Calculations on an In atom (bonded to 4 O and 1 H; to 6 O without the defect; 1.98 Å from the defect) at an O vacancy holding one H (charge -1; as H on metal; the missing O was bonded to 2 In, 1 Ga and 1 Zn; nearest metals Zn at 1.8 Å, In at 1.8 Å, Ga at 1.9 Å, In at 2.7 Å and Ga at 3.3 Å) in a-InGaZnO4 obtained at a quenching rate of 270 K ps⁻¹ with r²SCAN (remark: such values missed their lab check, which had only other elements; a learned potential made the glass; it may ionize in a larger cell; metals trap two of the electrons, and in HSE06 such forms are almost never as stable as charge +1; includes a lasting rearrangement of the glass) yield a ¹¹⁵In NQCC (C_Q) of 144 MHz and a quadrupolar asymmetry of 0.83.